solid In(CH2tBu)2(acac) (CH2tBu has SMILES CC(C)(C)[CH2-]), molecular crystal, space group P-1, 2 formula units per primitive cell by rev-vdW-DF2 (remark: this method missed its lab check on differences between like compounds; melting and decomposition are ignored; this method overstates metal-organics' vapor pressures, on average over tenfold; this functional's sublimation energies depend on the pseudopotentials) → log10(p_vap/Pa) at 25 °C -2.1, log10(p_vap/Pa) at 50 °C -0.6, log10(p_vap/Pa) at 100 °C 2.0, log10(p_vap/Pa) at 150 °C 3.9, T_sub(P_vap = 1 Torr) 377 K
bulk solid Al(C2H7N)H3 (C2H7N structure in SMILES: CNC), molecular crystal, space group P21/c, 4 formula units per primitive cell by r2SCAN+rVV10//rev-vdW-DF2 (remark: the same calculation in rev-vdW-DF2 missed its lab check on differences between like compounds; melting and decomposition are ignored) → log10(p_vap/Pa) at 25 °C -0.7, log10(p_vap/Pa) at 75 °C 1.5, log10(p_vap/Pa) at 125 °C 3.1, T_sub(P_vap = 1 Torr) 367 K
BCl3(s), molecular crystal, space group P63/m, 2 formula units per primitive cell by rev-vdW-DF2 (remark: this method missed its lab check on differences between like compounds; melting and decomposition are ignored; this functional's sublimation energies depend on the pseudopotentials) → log10(p_vap/Pa) at -150 °C -3.2, log10(p_vap/Pa) at -100 °C 1.6, log10(p_vap/Pa) at -50 °C 4.2, log10(p_vap/Pa) at 25 °C 6.3, T_sub(P_vap = 1 Torr) 182 K
solid SiBr4, molecular crystal, space group P21/c, 4 formula units per primitive cell by rev-vdW-DF2 (remark: this method missed its lab check on differences between like compounds; melting and decomposition are ignored; this functional's sublimation energies depend on the pseudopotentials) → log10(p_vap/Pa) at -50 °C -0.4, log10(p_vap/Pa) at 0 °C 2.1, log10(p_vap/Pa) at 25 °C 3.1, log10(p_vap/Pa) at 50 °C 3.8, T_sub(P_vap = 1 Torr) 273 K
solid C6H16F4N2Si (SMILES C[N+]1(C)CC[N+](C)(C)[Si-2]1(F)(F)(F)F), molecular crystal, space group P21, 2 formula units per primitive cell by PBE0-D4//rev-vdW-DF2 (remark: the same calculation in rev-vdW-DF2 missed its lab check on differences between like compounds; melting and decomposition are ignored) → log10(p_vap/Pa) at 25 °C -3.6, log10(p_vap/Pa) at 150 °C 2.0, log10(p_vap/Pa) at 200 °C 3.4, log10(p_vap/Pa) at 250 °C 4.5, T_sub(P_vap = 1 Torr) 428 K
solid Al2(C7H10F6NO2)2(Me)4 (C7H10F6NO2 has SMILES COCCNCC([O-])(C(F)(F)F)C(F)(F)F), molecular crystal, space group P21/c, 2 formula units per primitive cell, hypothetical packing copied from the In analogue by PBE0-D4//rev-vdW-DF2 (remark: the same calculation in rev-vdW-DF2 missed its lab check on differences between like compounds; melting and decomposition are ignored; this method overstates metal-organics' vapor pressures, on average over tenfold) → log10(p_vap/Pa) at 0 °C 2.6, log10(p_vap/Pa) at 25 °C 3.9, log10(p_vap/Pa) at 50 °C 5.0, log10(p_vap/Pa) at 100 °C 6.8, T_sub(P_vap = 1 Torr) 266 K
solid C2H4Cl6Si2 (SMILES Cl[Si](Cl)(Cl)CC[Si](Cl)(Cl)Cl), molecular crystal, space group P21/c, 2 formula units per primitive cell by r2SCAN-D4//rev-vdW-DF2 (remark: the same calculation in rev-vdW-DF2 missed its lab check on differences between like compounds; melting and decomposition are ignored) → log10(p_vap/Pa) at 0 °C 1.6, log10(p_vap/Pa) at 25 °C 2.8, log10(p_vap/Pa) at 50 °C 3.8, log10(p_vap/Pa) at 100 °C 5.4, T_sub(P_vap = 1 Torr) 283 K
Ga2Cl4H2(s), molecular crystal, space group C2/c, 2 formula units per primitive cell by r2SCAN-D4//rev-vdW-DF2 (remark: the same calculation in rev-vdW-DF2 missed its lab check on differences between like compounds; melting and decomposition are ignored; a very soft mode may overstate the entropy and pressure) → log10(p_vap/Pa) at -25 °C -0.9, log10(p_vap/Pa) at 25 °C 1.9, log10(p_vap/Pa) at 75 °C 3.8, T_sub(P_vap = 1 Torr) 304 K
Al2Br6(s), molecular crystal, space group P21/c, 2 formula units per primitive cell by r2SCAN-D4//rev-vdW-DF2 (remark: the same calculation in rev-vdW-DF2 missed its lab check on differences between like compounds; melting and decomposition are ignored; a very soft mode may overstate the entropy and pressure) → log10(p_vap/Pa) at 25 °C 2.3, log10(p_vap/Pa) at 50 °C 3.3, log10(p_vap/Pa) at 100 °C 4.9, log10(p_vap/Pa) at 150 °C 6.1, T_sub(P_vap = 1 Torr) 295 K
solid Al2(C4H10NO)2(Me)4 (C4H10NO has SMILES CNCCC[O-]), molecular crystal, space group P21/c, 2 formula units per primitive cell by PBE0-D4//rev-vdW-DF2 (remark: the same calculation in rev-vdW-DF2 missed its lab check on differences between like compounds; melting and decomposition are ignored; this method overstates metal-organics' vapor pressures, on average over tenfold) → log10(p_vap/Pa) at 25 °C -2.6, log10(p_vap/Pa) at 100 °C 1.3, log10(p_vap/Pa) at 150 °C 3.2, log10(p_vap/Pa) at 200 °C 4.6, T_sub(P_vap = 1 Torr) 393 K
solid Ga(C4H11N)(Me)Cl2 (C4H11N has SMILES CC(C)(C)N), molecular crystal, space group P212121, 4 formula units per primitive cell, hypothetical packing copied from the Al analogue by r2SCAN+rVV10//rev-vdW-DF2 (remark: the same calculation in rev-vdW-DF2 missed its lab check on differences between like compounds; melting and decomposition are ignored) → log10(p_vap/Pa) at 25 °C -4.0, log10(p_vap/Pa) at 100 °C 0.0, log10(p_vap/Pa) at 150 °C 1.9, log10(p_vap/Pa) at 200 °C 3.4, T_sub(P_vap = 1 Torr) 429 K
Ta2I10(s), molecular crystal, space group P-1, 1 formula unit per primitive cell, hypothetical packing copied from the Nb analogue by r2SCAN+rVV10//rev-vdW-DF2 (remark: the same calculation in rev-vdW-DF2 missed its lab check on differences between like compounds; melting and decomposition are ignored; the crystal's vibrations may need more k-points) → log10(p_vap/Pa) at 25 °C -5.6, log10(p_vap/Pa) at 225 °C 2.8, log10(p_vap/Pa) at 275 °C 3.9, log10(p_vap/Pa) at 325 °C 4.8, T_sub(P_vap = 1 Torr) 473 K